PBEsol+D3 gives InAl₅As₆ in P31m a computed band gap of 1.6 eV.